Simulation summary

r2SCAN gives hexagonal titanium orthosilicate (P-6m2) (remark: without LO-TO splitting) a highest-frequency Γ mode without LO–TO splitting of 1207 cm^-1.
GLLB-SC gives rhombohedral Ag2ClBr (R-3m) a theoretical smallest direct gap of 2.042 eV.